DFT results

Formula	Case	Method	Remark	Result
α-cristobalite SiO$_2$(101) surface with 4.9 single silanol groups per nm²	band of the Hf-O stretch of OH bonded to Hf and Ta (mixed with the Ta-O stretch of OH bonded to Hf and Ta; one mode per cell) at the reacting site after the step Ta-O-H* + HfCl4 → Ta-O-HfCl3* + HCl (earlier: TaCl5 binds at O-H and loses Cl as HCl, then H2O replaces the grafted group's Cl with OH, releasing HCl (four times)), simulation cell of 1.6 nm²	PBEsol	not checked against measurements; the product may have lower forms; rough, from few k-points	total in-plane IR intensity per cell (both components added) 27 km/mol
fluorinated monoclinic HfO2(-111), with 18.3 F per nm²	ligand transfer F* + SiBr4 → Br* + SiFBr3, which hands Br to a top Hf atom (originally bonded to 5 F and 3 O), 1.31 nm² cell	transition-state theory on ωB97M-V//r²SCAN+rVV10	r2SCAN+rVV10 missed its lab check on barriers; a higher saddle may lie on the way; a lower path may exist; the products lie above the transition state; the starting site has a lower form; the surface is metastable, as it has a lower form	lg(r/s⁻¹) per free surface site at 150 °C, starting from the gas at a pressure of 1 Torr -6.9; lg(r/s⁻¹) per free surface site at 250 °C, starting from the gas at a pressure of 1 Torr -5.6; lg(r/s⁻¹) per free surface site at 350 °C, starting from the gas at a pressure of 1 Torr -4.6; common logarithm of the elementary-step rate constant in s⁻¹ at 150 °C, referenced to the adsorbed state -1.0; common logarithm of the elementary-step rate constant in s⁻¹ at 250 °C, referenced to the adsorbed state 1.5; common logarithm of the elementary-step rate constant in s⁻¹ at 350 °C, referenced to the adsorbed state 3.2